Simulation summary

Crystal; Space group; Method; Remark; Formation enthalpy [eV per atom]
KSnGaF6; P312, No. 149; optB88-vdW; doubtful: it includes the strain energy of another functional's geometry; -2.69
HfNb3CN3; P3m1, No. 156; r²SCAN+SOC; -; -1.27
AgCuTlInSe4; I-4, No. 82; TPSS; doubtful: it includes the strain energy of another functional's geometry; -0.26
W3Pt6CoCu2; Cmmm, No. 65; SevenNet-l3i5 (machine-learned potential); -; -0.25